## amorphous Ge50Te36Se14
r2SCAN+rVV10 results
remark: a learned potential made the glass
density: 5.359 g/cm³
Young's modulus: 30.0 GPa
mean coordination: 3.00
mean bond length: 2.644 Å
formation energy: 0.0163 eV/atom

## amorphous In2O3–SnO2–HfO2–ZnO (27.4 mol% In2O3, 35.7 mol% SnO2, 19.1 mol% HfO2, 17.8 mol% ZnO)
r2SCAN results
remark: a learned potential made the glass
static dielectric constant: 15.2

## amorphous Al49Si26Ti13Hf12 oxide
r2SCAN with HSE06's shift results
remark: a learned potential made the glass
calculated Tauc gap: 4.25 eV
refractive index at 633 nm: 1.763

## amorphous La2O3–SrO–ZrO2–TiO2 (38.9 mol% La2O3, 26.4 mol% SrO, 23.6 mol% ZrO2, 11.1 mol% TiO2)
r2SCAN with HSE06's shift results
remark: a learned potential made the glass
calculated Tauc gap: 4.78 eV
refractive index at 633 nm: 2.055

## amorphous HfO2–ZrO2–La2O3–TiO2 (34.6 mol% HfO2, 32.4 mol% ZrO2, 11.7 mol% La2O3, 21.2 mol% TiO2)
r2SCAN+rVV10 results
remark: a learned potential made the glass
density: 6.643 g/cm³
Young's modulus: 126 GPa
mean coordination of the cations: 6.50
mean bond length: 2.184 Å
formation energy: -3.67 eV/atom

## amorphous SiO2–ZrO2–CaO (70 mol% SiO2, 23 mol% ZrO2, 7 mol% CaO)
r2SCAN+rVV10 results
remark: a learned potential made the glass
density: 2.965 g/cm³
Young's modulus: 76.0 GPa
mean coordination of the cations: 4.57
mean bond length: 1.832 Å
formation energy: -3.13 eV/atom

## amorphous SiO2-Y2O3 (molar ratio 94.7:5.3)
r2SCAN+rVV10 results
remark: a learned potential made the glass
density: 2.533 g/cm³
Young's modulus: 61.3 GPa
mean coordination of the cations: 4.15
mean bond length: 1.703 Å
formation energy: -3.03 eV/atom

## amorphous Te63Ge13Sn13Si11
r2SCAN+rVV10 results
remark: a learned potential made the glass
density: 5.269 g/cm³
Young's modulus: 20.7 GPa
mean coordination: 2.81
mean bond length: 2.743 Å
formation energy: -0.0197 eV/atom

## amorphous SiO2–BaO–Al2O3 (57.4 mol% SiO2, 36.2 mol% BaO, 6.4 mol% Al2O3)
r2SCAN+rVV10 results
remark: a learned potential made the glass
density: 3.721 g/cm³
Young's modulus: 59.6 GPa
mean coordination of the cations: 5.25
mean bond length: 2.230 Å
formation energy: -3.17 eV/atom

## amorphous Al2O3–SiO2 (33.3 mol% Al2O3, 66.7 mol% SiO2)
HSE06 results
remark: a learned potential made the glass
calculated gap with tail states: 5.66 eV

## amorphous Ta2O5–Nb2O5–WO3 (57.5 mol% Ta2O5, 31.1 mol% Nb2O5, 11.3 mol% WO3)
r2SCAN results
remark: a learned potential made the glass
static dielectric constant: 19.0

## amorphous Ta2O5–HfO2–La2O3 (50.8 mol% Ta2O5, 41.3 mol% HfO2, 7.9 mol% La2O3)
r2SCAN results
remark: a learned potential made the glass
static dielectric constant: 18.8

## amorphous Se37Ge24S20Ag19
r2SCAN with HSE06's shift results
remark: a learned potential made the glass; this method failed a lab check: Tauc gap, between like materials
calculated Tauc gap: 1.24 eV

## amorphous Ga2O3-ZnO (molar ratio 61.3:38.7)
r2SCAN results
remark: a learned potential made the glass
static dielectric constant: 11.3

## amorphous Al0.81Hf0.19O1.35N0.17
r2SCAN+rVV10 results
remark: a learned potential made the glass
density: 4.702 g/cm³
Young's modulus: 172 GPa
mean coordination of the cations: 4.78
mean bond length: 1.888 Å
formation energy: -3.09 eV/atom

## amorphous Ga2O3/In2O3-doped ZnO (16.9 mol% Ga2O3 and 3.6 mol% In2O3)
r2SCAN+rVV10 results
remark: a learned potential made the glass
density: 5.520 g/cm³
Young's modulus: 97.6 GPa
mean coordination of the cations: 4.35
mean bond length: 1.974 Å
formation energy: -1.70 eV/atom

## amorphous ZnO–SnO2–In2O3–Ga2O3 (38 mol% ZnO, 35.4 mol% SnO2, 15.2 mol% In2O3, 11.4 mol% Ga2O3)
r2SCAN+rVV10 results
remark: a learned potential made the glass
density: 6.316 g/cm³
Young's modulus: 110 GPa
mean coordination of the cations: 5.21
mean bond length: 2.051 Å
formation energy: -1.77 eV/atom

## amorphous Zr78Al14Mg8 oxide
r2SCAN results
remark: a learned potential made the glass
static dielectric constant: 20.9

## amorphous Fe57B35Zr8
r2SCAN results
remark: a learned potential made the glass
density: 6.911 g/cm³
mean coordination: 11.7
mean bond length: 2.435 Å
formation energy: -0.0996 eV/atom

## amorphous Al34La28Si26Hf12 oxide
r2SCAN+rVV10 results
remark: a learned potential made the glass
density: 4.765 g/cm³
Young's modulus: 91.9 GPa
mean coordination of the cations: 5.25
mean bond length: 2.086 Å
formation energy: -3.39 eV/atom

## amorphous Hf0.66Zr0.24Al0.1O1.52N0.29
r2SCAN results
remark: a learned potential made the glass
static dielectric constant: 20.8

## amorphous As50Te32Se18
r2SCAN with HSE06's shift results
remark: a learned potential made the glass
refractive index at 1550 nm: 3.932

## amorphous Al2O3–SiO2–La2O3 (32.8 mol% Al2O3, 47.3 mol% SiO2, 19.8 mol% La2O3)
r2SCAN with HSE06's shift results
remark: a learned potential made the glass
refractive index at 633 nm: 1.738

## amorphous Al78P12Si10 oxide
r2SCAN results
remark: a learned potential made the glass
static dielectric constant: 6.62

## amorphous HfO2–Ta2O5–SiO2 (79.6 mol% HfO2, 7.5 mol% Ta2O5, 12.9 mol% SiO2)
r2SCAN results
remark: a learned potential made the glass
static dielectric constant: 16.9

## amorphous HfO2–BaO–TiO2–ZrO2 (45 mol% HfO2, 22 mol% BaO, 20 mol% TiO2, 13 mol% ZrO2)
r2SCAN with HSE06's shift results
remark: a learned potential made the glass
calculated Tauc gap: 4.59 eV
refractive index at 633 nm: 2.054

## amorphous SiO2–La2O3 (85.7 mol% SiO2, 14.3 mol% La2O3)
a learned potential results
density: 3.260 g/cm³
number density: 65.83 atoms/nm³
mean coordination of the cations: 4.677

## amorphous ZnO–SnO2–Ga2O3–In2O3 (44.3 mol% ZnO, 29.1 mol% SnO2, 13.9 mol% Ga2O3, 12.7 mol% In2O3)
r2SCAN+rVV10 results
remark: a learned potential made the glass
density: 6.096 g/cm³
Young's modulus: 105 GPa
mean coordination of the cations: 5.02
mean bond length: 2.032 Å
formation energy: -1.76 eV/atom

## amorphous Te84Ge11Si5
r2SCAN with HSE06's shift results
remark: a learned potential made the glass; this method failed a lab check: Tauc gap, between like materials
calculated Tauc gap: 0.744 eV

## amorphous Ge36Te31Se17As16
r2SCAN+rVV10 results
remark: a learned potential made the glass
density: 5.074 g/cm³
Young's modulus: 26.2 GPa
mean coordination: 2.89
mean bond length: 2.560 Å
formation energy: 0.00437 eV/atom

## amorphous Hf73Ti19Sc8 oxide
r2SCAN+rVV10 results
remark: a learned potential made the glass
density: 8.028 g/cm³
Young's modulus: 131 GPa
mean coordination of the cations: 6.22
mean bond length: 2.075 Å
formation energy: -3.65 eV/atom

## amorphous Al0.57Zr0.22Hf0.21O0.99N0.49
r2SCAN results
remark: a learned potential made the glass
static dielectric constant: 16.3